Simulation summary

Compound  System  Functional  Result
N-on-O substitutional defect at a head-to-tail 90° domain wall parallel to (011) in polar o-phase (Pca21) HfO₂  a twin that exchanges b and c, by the operation (a,c,b), charge -1, defect at (0.25, 0.75, 0.25) of the non-polar parent's cell, O site 3-fold in one domain and 4-fold in the other, one defect per 74 Å² of wall  r2SCAN+rVV10  d_min(N) at the lowest-energy domain-wall site 2.05 Å; Bader charge of N at its most stable site at the domain wall -1.74 e; shortest bond length of N in the energetically favoured domain 2.06 Å; Bader charge of N in its preferred domain -1.74 e
N substituting for O at the 180° domain wall on (110) in ferroelectric orthorhombic (Pca2_1) Hf₀.₅Zr₀.₅O₂  with the tetragonal pattern reversed and the polar layers in register, cations ordered in planes that alternate along c, charge -1, defect at (0.25, 0.25, 0.25) of the non-polar parent's cell, 4-fold O site, one defect per 74 Å² of wall  r2SCAN+rVV10  d_min(N) at the lowest-energy domain-wall site 2.09 Å; Bader charge of N at its most stable site at the domain wall -1.70 e; shortest bond length of N in the energetically favoured domain 2.08 Å; Bader charge of N in its preferred domain -1.70 e
N_O substitutional defect at the 180° DW on (100) in tetragonal PbTiO₃  a, b lattice-matched to SrTiO₃, defect charge -1 e, position (0, 0.5, 0.5) in fractions of the non-polar parent unit cell, 1 defect/65 Å² of domain wall  r2SCAN+rVV10  d_min(N) at the lowest-energy domain-wall site 1.92 Å; Bader charge of N at its most stable site at the domain wall -1.48 e; shortest bond length of N in the energetically favoured domain 1.92 Å; Bader charge of N in its preferred domain -1.49 e
Ta in place of Hf paired with N in place of O at the 180° domain wall on (010) in polar orthorhombic (Pca21) Hf0.5Zr0.5O2  with the tetragonal pattern reversed and the polar layers in register, which is locally Pbca, cations ordered in planes that alternate along c, charge 0, defect at (0, 0, 0) and (0.25, -0.25, -0.25) of the non-polar parent's cell, 3-fold O site, one defect per 53 Å² of wall  r2SCAN+rVV10  shortest bond length of N in the energetically favoured domain 1.92 Å; Bader charge of N in its preferred domain -1.59 e